We ran r2SCAN+SOC on Sn₂CaTe₃(112̄0) surface (P3̄m1, trigonal) (4.5 Å slab) (remark: doubtful: it includes the strain energy of another functional's geometry) and found that its γ_surf is 0.2 J/m².
When the (110) surface of Y2Cu2Ga (Cmmm) (7.7 Å film) is calculated with DFT (PBEsol), the γ_surf is 1.5 J/m².
When Rh₃W(001) surface (Pmmn, orthorhombic) (14.2 Å slab) is calculated with PET-OMat-S (machine-learned potential), the γ_surf is 2.3 J/m².
We ran MS-PBEl on Zn₂AgBa(112̄0) surface (R3̄m, rhombohedral) (4.5 Å slab) (remark: doubtful: it includes the strain energy of another functional's geometry) and found that its γ_surf is 0.6 J/m².
When the (001) surface of TaW (P-1) (9.1 Å film) is calculated with PET-OMat-S (machine-learned potential), the γ_surf is 2.5 J/m².
We ran DFT (LDA) on AlPd₇Ge₂(100) surface (I4/mmm, tetragonal) (8.0 Å slab) (remark: doubtful: it includes the strain energy of another functional's geometry) and found that its γ_surf is 1.7 J/m².
We ran DFT (r2SCAN) on VTiC(100) surface (I4̄m2, tetragonal) (8.2 Å slab) and found that its γ_surf is 2.1 J/m².
When Zn₆TiZr₅(010) surface (Cmmm, orthorhombic) (13.8 Å slab) is calculated with DFT (r2SCAN), the γ_surf is 1.8 J/m².